Computed values

gaseous Se(NH2)(NHtBu)⁺ (doublet, cation of: amido(tert-butylamido)selenium) was studied in ωB97X-D3(BJ) (remark: the ion is at best metastable), where its zero-point energy equals 4.507 eV.